DFT results

We ran BEEF-vdW on ScAgS2 [P-3m1] and found that its ΔH_f is -1.28 eV atom⁻¹.